DFT results

Q: What does r²SCAN give for Mn as a dilute alloying solute in orthorhombic zirconium selenide (Zr3Se) in Pnma, no. 62 (remark: it replaces Se)?
A: The dissolution energy at saturation is 0.75 eV, the volume change of the host lattice is 4.2 Å³ per solute atom and the magnetic moment m of the solute is 3.2 μ_B.

Task: estimate the r²SCAN result for the (001) face of orthorhombic K2PO3F (dipotassium monofluorophosphate) in Pnma, no. 62 (outermost layer K, subsurface 2 O).
Answer: energy of occupied surface states above the valence band maximum 0.19 eV and azimuthally averaged tensile surface stress 0.2 N/m

Q: What does HSE06 give for the (110) face of monoclinic Ba3Ca2Si2N6 in C2/c, no. 15 (outermost layer N, subsurface Ba, from the bulk band edges)?
A: The electron affinity χ is -0.08 eV.

Q: What does r2SCAN with HSE06 band edges give for a missing Nd atom in rhombohedral NdGa3(BO3)4 (neodymium gallium borate) in R32, no. 155 (at the defect's most favorable μ limit) (remark: further charges may be stable)?
A: The formation energy for E_F in the middle of the band gap is 0.76 eV.

Q: What does r2SCAN with HSE06 band edges give for F on O's site in TeO2 in Fdd2 (remark: further charges may be stable)?
A: The transition level ε(+/-) measured from the VBM is 2.81 eV and the transition level ε(+/-) measured down from the CBM is 1.59 eV.

Q: What does r2SCAN+rVV10 give for the (001) face of tetragonal ordered Mg0.5Zn0.5SnAs2 in I-4, no. 82 (outermost layer half a layer of As, subsurface ZnSn, from the bulk band edges)?
A: The ionization potential (IP) is 5.24 eV.

Q: What does r2SCAN with HSE06 band edges give for interstitial H in YBi(PO4)2 in I-4m2 (in the growth that favours it most)?
A: The defect formation energy at the valence band maximum (q = +1) is -1.46 eV and the defect formation energy at the valence band maximum (q = -1) is 6.30 eV.

Task: estimate the r²SCAN result for the (11-22) face of trigonal SrGeWO6 in P312, no. 149 (outermost layer half a layer of O, subsurface O, half a layer of O and SrGeW).
Answer: outward shift δz of outer O atoms with respect to mid-slab 0.33 Å

Q: What does r²SCAN give for the (101) face of tetragonal CoIr4 intermetallic in I4/m, no. 87 (outermost layer half a layer of Co, subsurface Ir)?
A: The m_loc of the uppermost Co sites is 2.17 μ_B.

Task: estimate the HSE06 result for H in an interstitial position in orthorhombic potassium copper sulfide (KCuS) in Pnma, no. 62.
Answer: transition level ε(+/0) measured from the VBM 1.22 eV, transition level ε(+/0) measured down from the CBM 1.72 eV, transition level ε(0/-) measured from the VBM 1.75 eV and transition level ε(0/-) measured down from the CBM 1.19 eV

Q: What does r2SCAN+rVV10 give for the (100) face of tetragonal CuIn2PSe2 in I-4m2, no. 119 (outermost layer CuIn2PSe2, subsurface CuIn2PSe2)?
A: The outward shift δz of outer Se atoms with respect to mid-slab is 0.22 Å, the outward shift δz of outer Cu atoms with respect to mid-slab is -0.51 Å and the outward shift δz of outer P atoms with respect to mid-slab is 0.23 Å.

Q: What does r2SCAN+U give for the (121) face of orthorhombic VO (vanadium monoxide) in Pmmn, no. 59 (outermost layer VO, subsurface VO)?
A: The γ_surf is 1.98 J/m2.

Task: estimate the r2SCAN with HSE06 band edges result for H in an interstitial position in trigonal ordered Mg0.5Zn0.5Se0.5S0.5 in P3m1, no. 156 (at the defect's most favorable μ limit).
Answer: defect formation energy at the valence band maximum (q = +1) -0.03 eV and defect formation energy at the valence band maximum (q = -1) 3.81 eV

Q: What does r²SCAN give for the (010) surface of Nb2C in Pbcn (ending in Nb2C over Nb2C)?
A: The outward shift δz of outer C atoms with respect to mid-slab is -0.15 Å and the outward shift δz of outer Nb atoms with respect to mid-slab is -0.07 Å.

Task: estimate the r2SCAN with HSE06 band edges result for Cu-site Mg in orthorhombic copper niobium sulfide (CuNbS3) in Pnma, no. 62 (at the defect's most favorable μ limit).
Answer: formation energy for E_F in the middle of the band gap 0.83 eV

Q: What does r2SCAN+rVV10 give for the (001) face of monoclinic strontium zinc bismuth phosphide (Sr2ZnBiP) in P21/m, no. 11 (outermost layer Sr, subsurface Bi)?
A: The outward shift δz of outer Sr atoms with respect to mid-slab is -0.23 Å.

Task: estimate the r²SCAN result for the (110) face of filled skutterudite YRu4P12 (outermost layer 2 P, subsurface Ru2P2).
Answer: work function Φ 4.86 eV

Task: estimate the r²SCAN result for Cr as a dilute alloying solute in cubic molybdenum aluminum carbide (Mo3Al2C) in P4132, no. 213 (remark: it replaces Mo).
Answer: dissolution energy at saturation -0.04 eV, volume change of the host lattice -2.5 Å³ per solute atom and magnetic moment m of the solute 2.2 μ_B

Q: What does r2SCAN+rVV10 give for the (001) face of orthorhombic SbAsS3 in Pnma, no. 62 (outermost layer S, subsurface AsS, from the bulk band edges)?
A: The electron affinity χ is 4.10 eV.

Task: estimate the r²SCAN result for the (112) face of monoclinic Mn2Au5 intermetallic in C2/m, no. 12 (outermost layer Mn2Au5, subsurface Mn2Au5).
Answer: outward shift δz of outer Mn atoms with respect to mid-slab -0.01 Å

Q: What does r2SCAN+rVV10 with HSE06 band edges give for a missing O atom in orthorhombic Te2SO7 in Pmn21, no. 31 (2a site, fractional coordinates 0, 0.06, 0.91, growth limit where the defect forms most readily) (remark: further charges may be stable; The perfect crystal gains by a distortion that a defect or a carrier set off in another calculation, so it is probably unstable at 0 K, and these numbers are for the undistorted form)?
A: The formation energy for E_F in the middle of the band gap is 1.19 eV.

Task: estimate the r2SCAN+U result for a neutral missing O atom in monoclinic FeTi2O2(PO4)2 in P21/c, no. 14 (Wyckoff 4e, x = 0.06, y = 0.75, z = 0.91, oxygen-rich growth conditions).
Answer: net moment change 0.0 μ_B

Task: estimate the r2SCAN+rVV10 with HSE06 band edges result for In on Mo's site in 2H-MoS2 in P63/mmc (in the growth that favours it most) (remark: further charges may be stable).
Answer: defect formation energy at the valence band maximum (q = +1) 4.41 eV, defect formation energy at the valence band maximum (q = 0) 4.20 eV and defect formation energy at the valence band maximum (q = -1) 4.63 eV

Q: What does r2SCAN+rVV10 give for a small hole polaron in rhombohedral indium monoselenide (remark: no self-trapped carrier was found)?
A: The energy gain upon self-trapping is 0.00 eV.